Calculations on Nb on Si's site in zinc-blende SiGe [F-43m] (an ordered alloy, in its lowest form at each charge) with DD-r2SCAN (remark: not checked against measurements) yield a (0/-) acceptor level above the valence band of 0.38 eV, a pressure coefficient of ε(0/-1) − EV of 3 meV/GPa and a d[EC − ε(0/-1)]/dP of -20 meV/GPa.
Calculations on an O atom (bonded to 4 Zn; 2.90 Å from the defect) at interstitial H (charge -1; as H on metal; nearest metals Zn at 1.7 Å, Ga at 1.8 Å, Zn at 2.2 Å, Zn at 3.0 Å and Zn at 3.1 Å) in a-GaZnO (Ga:Zn = 1:5) with HSE06 on r2SCAN geometries (remark: such values missed their lab check; a learned potential made the glass; usually not the lowest form at this charge) yield a C_Q(¹⁷O) of 1.38 MHz.
With HSE06, we obtain for La on Zr's site next to Y on Hf's site in HfZrO4 [Pc] (polar orthorhombic phase, Hf and Zr in alternate (001) planes, charge -1, spin 1/2, about C1 symmetry, nucleus: Y with 7 O at 2.19 to 2.31 Å, part of the defect, 4.5 Å from the atom with the most spin) (remark: this charge is never the stable one; the isotropic part lacks core polarization) an yttrium-89 principal hyperfine coupling closest to zero of -0.02 MHz, a ⁸⁹Y HFC principal value (middle in magnitude) of 0.03 MHz and a ⁸⁹Y principal hyperfine coupling constant (largest in magnitude) of -0.09 MHz.
With PBEsol on r2SCAN geometries, we obtain for Ir migration by the interstitial mechanism in V2AlC [P63/mmc] (remark: not checked against measurements) an in-plane migration barrier, (001) plane of 0.17 eV, an upper bound on the migration barrier for three-dimensional diffusion of 5.98 eV and a transition-state solution energy of Ir, highest saddle, vs. elemental bulk Ir of 2.65 eV.
Calculations on He(i) diffusion in O2 Ru1 [P42/mnm] (highest-energy TS for 3D migration, He coordination: 4 O + 3 Ru) with r2SCAN (remark: run without spin, though r2SCAN would give the crystal moments) yield a lower vibrational energy ħω of He perpendicular to the migration path (host atoms fixed) of 132 meV and a higher vibrational energy ħω of He perpendicular to the migration path (host atoms fixed) of 134 meV.
Calculations on polar orthorhombic ZrO2 (space group 29) with cation-site Nd at 6.25% and compensating O vacancies on 1.56% of the O sublattice (+2% biaxial strain relative to the polar phase's (111) plane, lowest-energy orientation for this phase, one Zr30Nd2O63 SQS cell) with HSE06 on r2SCAN+rVV10 geometries (remark: not checked against measurements; 4f levels left out) yield a computed energy gap (counting any defect levels) of 4.9 eV.
Calculations on an isolated [0001] wire in vacuum, 0.46 nm in diameter, of N1 Ta2 [P-3m1] (6-atom Ta4N2 repeat unit) with PBEsol on rescaled r2SCAN geometries (remark: this method missed its lab check on elements' work functions) yield a work function Φ of 3.26 eV.
With binary-encounter-Bethe (BEB) theory on G0W0 levels//ωB97X-D3(BJ), we obtain for gaseous ScCp2Br (name: bromobis(cyclopentadienyl)scandium) (remark: not checked against measurements) a ⟨σ_ion v⟩ for Maxwellian electrons at kT_e = 2 eV of 1.5e-15 m³/s, a ⟨σ_ion v⟩ for Maxwellian electrons at kT_e = 3 eV of 1e-14 m³/s, a ⟨σ_ion v⟩ for Maxwellian electrons at kT_e = 5 eV of 5.5e-14 m³/s and a ⟨σ_ion v⟩ for Maxwellian electrons at kT_e = 10 eV of 2.5e-13 m³/s.
With DD-r2SCAN + one-dimensional multiphonon theory with HSE06 coupling, we obtain for the Al(Hf)–V(O) complex in monoclinic HfO2 (4-fold Hf-coordinated O site, mean distance 2.20 Å, total magnetic moment 0 μB for q = -1 and 1 μB for q = -2) (remark: the pair isn't bound at some charges; from an extrapolated curve; such values missed their lab check badly, and real capture can be far faster) a direct MPE electron capture cross section at 300 K (initial charge -1) of 5.7e-17 cm².
With ωB97M-V//ωB97X-D3(BJ), we obtain for gaseous Sc(SMe)2 (name: bis(methanethiolato)scandium) (remark: not checked against measurements; spin-contaminated) an adiabatic electron affinity (rearranged anion) of 0.97 eV.
Calculations on an ordered monolayer of the sulfonic acid C6H6O3S (R-SO3H → RSO3* + ½ H2, R = phenyl) on bare Ta(110) surface with r2SCAN+rVV10 on rev-vdW-DF2 geometries (remark: not checked against measurements; a small difference, which magnifies errors; at one density or more, a ring has leant over, and binds through its carbons) yield a reaction energy per additional molecule as coverage goes from 3.72 to 4.35 nm⁻² (negative if favourable) of 2.3 eV.
With RPBE//rev-vdW-DF2, we obtain for the loss of one H atom from adsorbed HCO to the Rh(100) surface, leaving CO* and H* (remark: not checked against measurements) an energy change of the surface reaction, each species adsorbed on its own of -0.87 eV.
Calculations on polar orthorhombic Hf0.75Zr0.25O2 (space group 29) with cation-site Mg at 6.25% and compensating O vacancies on 3.12% of the O sublattice (fully relaxed, single Hf23Zr7Mg2O62 SQS) with r2SCAN+rVV10 (remark: not checked against measurements) yield an a-axis lattice parameter of 5.212 Å, a b-axis lattice constant of 5.033 Å and a lattice constant c of 5.068 Å.
Calculations on the W_Al-O_i pair in Al2 Cu1 [I4/mcm] (θ phase, supercell of 96 sites, pair separation 3.59 Å, 1 common host neighbour, O coordinated by 4 Al) with r2SCAN yield a relaxation volume change ΔV_rel on pairing of 0.7 Å3, a largest shift in position of any host atom of 0.41 Å, a shortest W-Al interatomic distance of 2.53 Å, a displacement of W from the ideal lattice site of 0.51 Å and a shortest O-Al interatomic distance of 1.91 Å.
With RPBE on r2SCAN+rVV10 geometries, we obtain for a tetragonal P4mm PbZr0.5Ti0.5O3(001) slab between two Co-terminated CoAl(001) contacts held at the same potential (17 cation planes thick, ending in PbO, ordered alloy, CsCl-type CoAl strained to fit the film, abrupt single-domain model) (remark: the same calculation in HSE06 missed its lab check; sensitive to spin) an electron injection barrier at the electrode from which the polarization points away of 1.09 eV, an electron Schottky barrier height with polarization pointing toward the interface of 0.33 eV, a hole Schottky barrier height with polarization pointing away from the interface of 1.40 eV and a hole barrier Φh at the interface with positive bound polarization charge of 2.16 eV.
With r2SCAN, we obtain for an O atom (bonded to 1 In and 3 Ga; 2.74 Å from the defect) at an O vacancy holding one H (charge +1; as H on metal; the missing O was bonded to 2 In and 1 Ga; nearest metals Ga at 1.9 Å, In at 2.7 Å, Ga at 3.0 Å, Ga at 3.2 Å and In at 3.2 Å) in a-InGaO (In:Ga = 1:2) (remark: not checked against measurements; a learned potential made the glass; without the cell's charged background, about 0.2 eV higher per unit of positive charge; with the core hole its sign may differ) an initial-state O 1s core-level binding energy shift relative to the O average in the defect-free film of 0.60 eV and an O 1s binding energy shift in the initial-state approximation, relative to the same atom without the defect of -0.11 eV.
Calculations on an ordered monolayer of the thiol C12H23F3S (R-SH → RS* + ½ H2, R = 12,12,12-trifluorododecyl) on clean NiAl(110) (surface density 2.89 molecules per nm², 1 in each cell) with rev-vdW-DF2 (remark: this kind of calculation missed its lab check) yield a film thickness from the topmost atom of the uncoated substrate to the topmost atom of the monolayer, ignoring hydrogen of 10.4 Å.
With HSE06-D3(BJ)//r2SCAN+rVV10 with a CCSD(T) cluster correction, we obtain for the etch step (*Si)(*SiF)SiF2 + H2O(g) → (*Si)SiF2(OH) + *SiHF (H2O breaking the Si-Si chain bond; once the site has reacted with 1 F2) on Si(110) with a monolayer of F (one on each outermost Si atom) (in-plane cell area of 1.25 nm²) (remark: not checked against measurements) a binding energy of the reactant to the surface (negative if bound) of -0.39 eV and a product energy relative to the separated reactants of -0.86 eV.
Calculations on Nb interstitial in a-Pd80Si20 (initial guess: largest voids, structure relaxed, mean across sites) with RPBE on r2SCAN geometries (remark: not checked against measurements; a learned potential made the glass) yield a solution energy relative to bulk Nb of 0.02 eV.
Calculations on the Mg(Si)–P(C) complex in 4H-SiC (4H polytype, charge -1, C3v symmetry, local vibrational mode: the highest of 5, mostly of atoms other than the defect's Mg, 2-fold degenerate) with r2SCAN (remark: may lie within the host's longitudinal optical band) yield a fraction of the mode's kinetic energy on a C atom 2.04 Å from the defect's Mg atom (largest fraction among 3 such atoms) of 0.23, a 2nd highest kinetic energy distribution (KED) fraction among the 3 carbon atoms 2.04 Å from the defect's magnesium of 0.20 and a 3rd largest fractional contribution to the mode kinetic energy among the 3 C neighbors 2.04 Å away from the Mg of the defect of 0.19.
Calculations on OOH adsorbed on Ir(111) precovered with 2.5 Me-amd per nm² (1.61 nm² cell, Me-amd: N,N'-dimethylacetamidinate) with optB88-vdW//rev-vdW-DF2 (remark: the same calculation in rev-vdW-DF2 missed its lab check on clean surfaces; an adsorbed state may be short-lived) yield a formation energy with H2O(g) and H2(g) as reference states of 2.80 eV.
With G0W0@ωB97X-D3(BJ)//ωB97X-D3(BJ), we obtain for gaseous Ni(CO)2(PH3) (name: dicarbonyl(phosphine)nickel) (remark: not checked against measurements) an electron binding energy of occupied level 1, numbered downward from the highest with degenerate levels taken together of 7.7 eV, an electron binding energy of occupied level 2, numbered downward from the highest with degenerate levels taken together of 7.7 eV, an electron binding energy of occupied level 3, numbered downward from the highest with degenerate levels taken together of 7.8 eV, an electron binding energy of occupied level 4, numbered downward from the highest with degenerate levels taken together of 7.9 eV, an electron binding energy of occupied level 5, numbered downward from the highest with degenerate levels taken together of 8.1 eV and an electron binding energy of occupied level 6, numbered downward from the highest with degenerate levels taken together of 11.9 eV.
Calculations on a C atom (in C2H3O2, which has no bond to the surface; bonded to 3 H and C) of reacted acetic acid (split into C2H3O2 (with no bond to the surface) and H (on N)) on AlN(10-10), with one NH2 on each top Al and one H on each top N (coverage 1.08 per nm²) with PBEsol ΔSCF on r2SCAN+rVV10 geometries (remark: its lab check passed, but had no case like this; other products may be lower) yield a C 1s core ionization energy (relative to the vacuum level of the surface with no adsorbate, calibrated using one experimental peak) of 289.10 eV.
With r2SCAN, we obtain for the K(Zr) defect in Zr [P63/mmc] a local magnetic moment on K of 0 μ_B, a trace of the relaxation volume tensor of 9.0 Å3 and a shortest K-Zr interatomic distance of 3.28 Å.
Calculations on Cl_i defect in amorphous Ga-Zn oxide, cation ratio Ga:Zn = 5:1 (site-averaged) with DD-PBE0 (remark: a learned potential made the glass; not checked against measurements; a lower hop is often missed; one hop doesn't show how mobile it is) yield a minimum migration barrier for a single Cl hop in the -1 charge state of 1.28 eV.
Calculations on the loss of one H atom from adsorbed CHC to the Ru(10-15) surface, leaving C2* and H*, at an oxygen precoverage of 8.9 atoms per nm² (A = 1.35 nm²) with optB88-vdW//rev-vdW-DF2 (remark: the same calculation in rev-vdW-DF2 missed its lab check on clean surfaces' barriers; the layer rearranges into a higher form than its reference, and a lower one may exist; the search may have missed a lower arrangement of the layer) yield an ETS − EIS, with the adsorbed reactant as initial state of 0.95 eV, an Ea,rev (from separately adsorbed products) of 0.16 eV and a transition-state energy relative to that on the clean surface, both referenced to the gas phase of 1.13 eV.
Calculations on CH3CH adsorbed on Al-terminated Al3Ti(110) precovered with 10.7 C per nm² (A = 1.4 nm²) with rev-vdW-DF2 (remark: the surface itself rearranges; the layer rearranges into a lower form than its reference; the layer has a lower arrangement that the search missed; may include a further rebuilding of the surface) yield a ΔΦ_ads of 0.08 eV and an upper end of the adsorbate's harmonic vibrational spectrum of 2958 cm-1.
Calculations on an O atom (bonded to 4 In; 2.92 Å from the defect) at an O vacancy with one H 4.2 Å away (charge -1; as H on metal; the missing O was bonded to 1 In and 2 Ga; the metals nearest to the vacant site are Zn at 1.7 Å, In at 1.8 Å, In at 2.3 Å, In at 2.4 Å and Ga at 3.5 Å) in amorphous oxide with a metal composition of In:Ga:Zn = 4:1:1 with r2SCAN (remark: such values missed their lab check; a learned potential made the glass; metals trap two of the electrons, and in HSE06 such forms are almost never as stable as charge +1) yield a C_Q(¹⁷O) of 2.13 MHz and an EFG tensor asymmetry of 0.68.
With r2SCAN on HSE06 geometries, we obtain for Mo on In's site next to interstitial O in bixbyite In2O3 [Ia-3] (charge 0, spin 1/2, on the In site with 6 O at a mean 2.19 Å, about C1 symmetry, nucleus: O with 1 Mo at 1.80 Å and 2 In at 2.21 to 2.30 Å, part of the defect, 1.8 Å from the atom with the most spin) an e²qQ/h for ¹⁷O of 3.64 MHz and an atomic spin population (Voronoi partitioning) of -0.022 electrons.
With r2SCAN, we obtain for a V_O–2H complex near the interface of SiO2 on the polar GaN faces (depth 0.7 Å in a-SiO2 from interface 1 with the Ga face (0001) of GaN) (remark: one site in one model; this method missed its lab check) an O–H bond length in charge state +2 of 0.977 Å, a harmonic O-H stretching-mode wavenumber (q = +2) of 3514 cm-1, an anharmonic ν(O-H), q = +2 of 3289 cm-1, a harmonic O–deuterium stretch wavenumber, q = +2 of 2558 cm-1 and an anharmonically corrected O-D stretch wavenumber for charge state +2 of 2439 cm-1.
Calculations on the Au(Ti) defect in antiferrodistortive SrTiO3 (charge -2, spin 1/2, about C1 symmetry, nucleus: Ti with 6 O at 1.84 to 2.09 Å, 3.92 Å from the atom with the most spin) with HSE06 (remark: not checked against measurements; this charge is never the stable one; some of the distortion may be the host's own) yield a ⁴⁷Ti quadrupolar coupling constant of -27.9 MHz and an asymmetry parameter of the electric-field-gradient (EFG) tensor of 0.44.
With HSE06, we obtain for Mg on C's site next to interstitial C in C [Fd-3m] (charge -1, spin 1/2, about Cs symmetry, nucleus: C with 4 C at 1.46 to 1.59 Å, 2.22 Å from the atom with the most spin, mean of 2 alike) a principal ¹³C hyperfine coupling constant of smallest magnitude of 57.4 MHz, a principal ¹³C hyperfine coupling constant of intermediate magnitude of 58.5 MHz, a ¹³C hyperfine tensor eigenvalue with the largest absolute value of 75.1 MHz and a core-polarization correction to the ¹³C Fermi-contact hyperfine coupling of -4.28 MHz.